When K2RbFrBr4 (P2/m, monoclinic) is calculated with HSE06, the average volume per atom is 42.2 Å³/atom. When an iodine-on-sulfur substitution (I(S)) (site 2 of 3) in pentavanadium octasulfide (C2/m, monoclinic) (1 in 16) is calculated with HSE06 (remark: doubtful: the cell isn't fully relaxed), the average DOS within approximately ±0.4 eV of the Fermi level is 0.038 states/eV per atom, the spin polarization near the Fermi level is 98.15 %, the net spin magnetic moment per cell is 19 Bohr magnetons and the maximum local spin moment is 1.969 Bohr magnetons. We ran GGA-PBEsol on a nitrogen-on-phosphorus substitution (N(P)) in a sheet of CrPO5 (1 in 4) and found that its net spin magnetic moment per cell is 4 Bohr magnetons and its maximum local spin moment is 0.775 Bohr magnetons. We ran PET-OMat-S (machine-learned potential) on a neutral vacant arsenic site (Vac(As)) in Au4SrAs2 (P4_2/mnm, tetragonal) (28-atom cell, from the pure elements) and found that its E_f is 0.32 eV. When Hg4Cd2Mg2TeSe7 (I4mm, tetragonal) is calculated with PET-OMat-S (machine-learned potential), the Hill-averaged shear modulus G_H is 21.63 GPa, the Hill-averaged Young's modulus is 56.75 GPa, the highest Gamma-point phonon wavenumber of the calculated cell is 235.5 cm⁻¹, the ν_H is 0.312, the longitudinal sound velocity v_l (polycrystalline) is 3.250 km s⁻¹ and the transverse acoustic velocity v_T in polycrystalline form is 1.699 km s⁻¹. We ran PET-OMat-S (machine-learned potential) on a chlorine-on-selenium substitution (Cl(Se)) in Hg2Cd2S3Se (Pm, monoclinic) (1 in 4) and found that its ΔE_sub is -0.77 eV. When a neutral Sb-on-Bi antisite in Y4Sb3Bi (Pm-3m) (32-atom cell) is calculated with HSE06, the calculated energy gap between occupied and unoccupied states is 0.000 eV. When HfSc2P2 (P4/mbm, tetragonal) is calculated with r²SCAN, the average DOS within approximately ±0.4 eV of the Fermi level is 0.642 states/eV per atom.